DFT results

formula  method  remark  result
hexagonal MoP(10-11) deposited on tetragonal ZnGeP2(110)  r2SCAN+rVV10  -  shortest interatomic distance across the interface 2.38 Å; interface dipole barrier -0.50 eV
H-terminated diamond(111) contacted by V3Pd  r2SCAN with HSE06 band edges  this method failed its lab check  Schottky barrier height for electrons 4.26 eV; Schottky barrier height for holes 1.03 eV
tetragonal AgInTe2(110) with a tetragonal CdZnTe2(112) [zincblende (110)] overlayer, fit 2  r2SCAN+rVV10 with dielectric-dependent hybrid r2SCAN band edges  not checked against measurements  Ev(film) - Ev(substrate) -0.27 eV; Ec(film) - Ec(substrate) 0.62 eV
SiGe(001) contacted by RhPb2  DFT (r2SCAN)  -  interfacial energy 0.25 J/m²
monolayer BiOCl on ZrC(100)  r2SCAN+rVV10  -  unrelaxed W_sep 0.394 J/m²; interface distance d 3.012 Å; WF of the contact 4.162 eV; vacuum level (VL) shift due to the added sheet 0.187 eV
trigonal HfSe2(0001) with a hexagonal AlN(10-10) overlayer  r2SCAN+rVV10 with HSE06 band edges  -  Ev(film) - Ev(substrate) -0.95 eV; Ec(film) - Ec(substrate) 3.70 eV
P4/nmm LaOBr(001) on Pm-3m RuAl(100)  r2SCAN+rVV10  an idealized interface; this method failed its lab check  high-frequency (clamped-ion) inverse interface capacitance -3.1 m²/F; extra SiO₂-equivalent thickness with electronic screening only -1.1 Å
cubic HfIr3(100) deposited on cubic Co(100)  r2SCAN+rVV10  -  work of separation per unit area 4.97 J/m²; shortest interatomic distance across the interface 2.44 Å; contact potential difference Φ(film) − Φ(substrate) 0.67 eV
rhombohedral MgCN2(01-12) deposited on trigonal La2O2Se(01-11)  r2SCAN+rVV10  -  work of separation per unit area 0.62 J/m²; shortest interatomic distance across the interface 2.05 Å; interface dipole barrier 0.20 eV
Fm-3m Co2FeAl(111) on P63/mmc Ta3AlC2(0001)  r2SCAN+rVV10  -  work of separation per unit area 4.79 J/m²; shortest interatomic distance across the interface 2.29 Å; contact potential difference Φ(film) − Φ(substrate) -0.92 eV
hexagonal YCu5(10-10) deposited on hexagonal Ho(0001)  r2SCAN+rVV10  -  work of separation per unit area 3.17 J/m²; shortest interatomic distance across the interface 2.65 Å; contact potential difference Φ(film) − Φ(substrate) 0.99 eV
trigonal Se(10-10) deposited on cubic InP(111)B  r2SCAN+rVV10  -  work of separation per unit area 0.77 J/m²; shortest interatomic distance across the interface 2.26 Å; interface dipole barrier -0.04 eV